Computed values

* Ag2SnSe2 (R-3m, #166): DFT (r2SCAN) number of electrons in occupied 4d states per Ag atom 9.8, barycentre of the filled part of the Ag 4d band referenced to the Fermi energy -4.64 eV, number of electrons in occupied 5s states per Sn atom 1.9, barycentre of the filled part of the Sn 5s band referenced to the Fermi energy -6.35 eV, number of electrons in occupied 5p states per Sn atom 1.7, number of electrons in occupied 4p states per Se atom 4.7
* K2AuBr2Cl2 (Fmmm, #69): r2SCAN+rVV10 ΔE to next VB (same spin) 1.28 eV
* KAcS2 (R-3m, #166): r2SCAN+rVV10 splitting of the top two valence bands 0.00 eV
* Co2RhSn3 (Cmmm, #65): DFT (r2SCAN) formation energy -0.12 eV/atom